Computed values

At the HSE06-D3(BJ)//r2SCAN+rVV10 level, the reaction OH* + Hacac → acac* + H2O (Hacac = acetylacetone (enol)) on hydroxylated m-ZrO2(-111), bridging OH coverage 4.5 nm⁻² (lateral cell area: 1.33 nm²) (remark: not checked against measurements) shows a ΔE_rxn (separated reactants → adsorbed products) of -1.60 eV, a net reaction energy with reactants and products at infinite separation of -0.56 eV, a reaction energy from the separated reactants to the separated products, with the surface annealed of -0.72 eV and a desorption energy of the gaseous by-product of 1.05 eV.
At the r²SCAN level, an excess nitrogen atom in a-MoN (single structural model, most stable position, neighboring molybdenum atoms at 2.02, 2.04, 2.09 and 2.13 Å, no zero-point correction) (remark: not checked against measurements; a learned potential made the glass) shows a ΔE_sol per atom from N2(g) at the lowest-energy site of -0.50 eV.
At the ωB97M-V/C-PCM//B3LYP-D4 level, the aqueous cleavage of the Al-N bond of [Al(OH)3-NH2]⁻ (a cluster model of AlN in an alkali) by H2O2 (keeping its O-O bond) (with 3 extra explicit water molecules and 1 M etchant, route where the new group first attaches to the metal) (remark: this method missed its lab check; the change with temperature is unreliable; the metal has fewer neighbors than in many solids, so may react far more easily than its film; the metal may hold too few waters; ωB97M-V's barriers on metals are below measured ones) shows a per-bond log10 TST rate (rate in s⁻¹) for 1 M etchant at T = 80 °C of 6.5.
According to r2SCAN + a Boltzmann size-effect model, V2GaC (space group P63/mmc) ((11-20) top surface, current along [1-100], single crystal with fully diffuse surfaces) (remark: not checked against measurements; its bulk resistivity comes from a calculation that missed its lab check) has a thin-film resistivity at 295 K and 5 nm thickness of 27.0 μΩ-cm, a thin-film resistivity at 295 K and 10 nm thickness of 22.3 μΩ-cm and a thin-film resistivity at 295 K and 20 nm thickness of 19.8 μΩ-cm.
At the r2SCAN-D4//ωB97X-D3(BJ) level, gaseous IrCl2Br⁻ (doublet, anion of: bromodichloroiridium) (remark: a ground state's spin is unsure) shows a ΔEel(doublet → quartet) of 0.09 eV.
According to RPBE//r2SCAN+rVV10, the etch step *MoO + *O → MoO2(g) (the Mo is an adatom, and takes O from the terrace) on O-covered Mo(110) (3.6 O atoms per nm² on the terrace) (lateral cell area of 1.12 nm²) (remark: not checked against measurements) has a ΔEr for forming the adsorbed products, before they desorb of -0.12 eV.
At the ωB97M-V//ωB97X-D3(BJ) level, gaseous CoCl(NH2)⁻ (anion of: amidochlorocobalt) shows a multiplicity of the most stable spin state of 3.
At the LC-ωPBE-D3(BJ)/SMD//B3LYP-D4 level, hydrolysis of Si(OH)3–OSi(OH)F2 (a cluster mimicking SiO2) at the Si–O bond promoted by H3PO4(aq) (3 additional explicit water molecules, 1 M etchant, associative mechanism) (remark: this method missed its lab check; in ωB97M-V/SMD it lies below a neighboring minimum, so is no barrier from that side) shows a Gibbs free energy of the first transition state (Si-O bond formation) relative to the separated reactants at 25 °C of 40.8 kJ mol⁻¹, a ΔG of TS2 vs. separated reactants (H transfer, 25 °C) of 67.4 kJ mol⁻¹ and a Gibbs free energy of TS3 (Si-O bond cleavage and H transfer) relative to the separated reactants at 25 °C of 63.5 kJ mol⁻¹.
According to LAK on r2SCAN geometries, a Ga atom (bonded to 6 O at 1.94 to 2.15 Å) in amorphous multicomponent oxide with In, Ga and Zn cations in a mole ratio of 3:1:2 (pristine, quenched model 2) (remark: such values missed their lab check; a learned potential made the glass) has a nuclear quadrupole coupling constant C_Q of ⁷¹Ga of 18.8 MHz.
At the transition-state theory on optB88-vdW//r2SCAN+rVV10 level, the reaction Ru(C6H6)(chd) → C12H13Ru* + H* (by C-H scission, and then H2O leaves to the gas, taking the surface's OH with it; Ru(C6H6)(chd) = (benzene)(1,3-cyclohexadiene)ruthenium) on Cu2O(100) surface bearing 5.6 bridging OH groups per nm², representing the native oxide of copper (surface cell area 1.43 nm², p = 10 Pa) (remark: r2SCAN+rVV10 missed its lab check on sticking probabilities; a lower path may exist) shows an activation energy for reaction out of the adsorbed state from the Arrhenius equation at 250 °C of 1.45 eV, a log10(k/s⁻¹) from the adsorbed state at 250 °C of -0.7, a log10 of the back-reaction rate constant in s⁻¹ at 250 °C of 0.7 and a log10 γ (γ = reaction probability per collision) at 250 °C of -9.9.
At the HISS level, V_O + F near the interface of a-Al2O3 on bixbyite In2O3(001) (within non-crystalline Al2O3, 1.2 Å from interface no. 1) (remark: one site in one model; a lower structure may be missing; not checked against measurements) shows an energy change on passivation, with atoms drawn from or returned to molecular F2 and the Fermi energy at the bandgap center of bixbyite-phase In2O3 (negative if energy is released) of -3.45 eV and a passivation reaction energy (negative if exothermic) from HF, releasing 1/2 H2 (Fermi level at mid-gap of bixbyite In2O3) of -0.41 eV.
According to HSE, Bi on Ta's site in B-Ta2O5 (space group C2/c) (remark: the carriers may be the host's own; a charge may not be stable) has a most positive stable charge state of 2 e.